DFT results

| formula | symmetry | functional | electron effective mass m* [m_0] |
|---|---|---|---|
| Ca2GeSe4 | Ama2 | optB88-vdW | 0.43 |